Calculations on a 2D sheet of HAlS2 with PBEsol yield an electron affinity (EA) of 3.52 eV. Calculations on the (11-20) surface of MgSiN2 (space group P3m1) (7.7 Å film) with HSE06@PBE yield an electron affinity (EA) of 2.64 eV.